GGA-PBEsol predicts that hexagonal CrSn₂ in P6₂22 (remark: not the ground state) has a transverse speed of sound in a polycrystal of 1.998 km/s and an elastic Debye temperature of 245.4 K.